Computed values

crystal	system	functional	remark	wave number (harmonic) [cm-1]
(101) surface of α-cristobalite SiO₂ with 4.9 Q³ silanols/nm²	band of the bend of OH bonded to Si (mixed with the Si-O stretch of OH bonded to Si; one mode per cell) at the reacting site before the step O-MoCl4* + SiH4 → O-MoHCl3* + SiH3Cl (earlier: MoCl5 binds at O-H and loses Cl as HCl), cell covering 1.6 square nanometres	PBEsol	such values missed their lab check in r2SCAN+rVV10	892